DFT results

| compound | symmetry | functional | result |
|---|---|---|---|
| EuBeCl₄ (europium beryllium chloride) | #141 | r2SCAN+U, with Eu²⁺ and U = 5 eV | position of the lowest unoccupied 4f level (r2SCAN+U) 12.1 eV; energy position of the topmost occupied 4f state from r²SCAN+U 1.6 eV |
| Li₅Ni₈Al₅O₁₈ (lithium nickel aluminum oxide) | #8 | r2SCAN+U | maximum local moment m_max 1.67 Bohr magnetons; magnetic polarization J 0.00 T; E(lowest non-FM order) − E(FM) -110 meV per magnetic atom |